First-principles data

Formula	Case	Theory	Remark	Energy of segregation from the film centre (negative if exothermic) [eV per Y]
free-standing α-Al2O3(01-12) slab (corundum, R-3c) with 8 cation layers	indexed on a 4.8 × 4.8 × 13.0 Å cell, 2×2 cell, bare, doped with 1 Y for Al per 97 Å² cell, dopants in the outermost cation layer	LDA on r²SCAN+rVV10 geometries	the same calculation in r2SCAN+rVV10 missed its lab check	-2.213
a free-standing (101) film of 6 cation layers cut from tetragonal (P42/nmc) ZrO2	indexed on a 3.6 × 3.6 × 5.2 Å cell, bare, doped with 2 Y for Zr and 1 O vacancy per 45 Å² cell, dopants in the second cation layer	r²SCAN on r²SCAN+rVV10 geometries	the same calculation in r2SCAN+rVV10 missed its lab check; the doped film is only metastable with the dopants in the middle	-0.440
isolated slab with 6 metal-atom layers built from bulk P21/c Hf0.5Zr0.5O2 in the (-111) orientation	Hf and Zr in alternate planes, bare, doped with 2 Y for Hf and 1 O vacancy per 44 Å² cell, dopants in the outermost cation layer	LDA on r²SCAN+rVV10 geometries	the same calculation in r2SCAN+rVV10 missed its lab check	-1.073
a free-standing (101) film of 6 cation layers cut from tetragonal (P42/nmc) HfO2	indexed on a 3.6 × 3.6 × 5.2 Å cell, 1×2 cell, bare, doped with 2 Y for Hf and 1 O vacancy per 89 Å² cell, dopants in the outermost cation layer	r²SCAN+rVV10	this method missed its lab check; the doped film is only metastable; the doped film is only metastable with the dopants in the middle	-0.891